First-principles data

[DFT-PBEsol] rhombohedral copper indium ditelluride (R3m, #160): lowest optical phonon frequency at Γ (imaginary shown as negative) = 30.85 cm⁻¹
[HSEsol] orthorhombic Cu₂SiSe₃ (Imm2, #44): lowest optical phonon frequency at Γ (imaginary shown as negative) = 54.39 cm⁻¹
[DFT (r2SCAN)] monoclinic CsRbMg₃SiAs₄ (P2, #3), +3% shear deformation between [010] and [100]: lowest optical phonon frequency at Γ (imaginary shown as negative) = 42.03 cm⁻¹, ε∞ (isotropic average) = 6.271, directionally averaged long-wavelength refractive index = 2.504
[vdW-DF-cx] Re2SSe3 (P-3m1): lowest optical phonon frequency at Γ (imaginary shown as negative) = -205.5 cm⁻¹